First-principles data

copper(I) arsenide [Pm-3m, cubic], (111) surface, slab: large by the study of adsorption in HSE06+D4 (starting from r²SCAN's structures) -> adsorption energy of S by HSE06+D4 -0.98 eV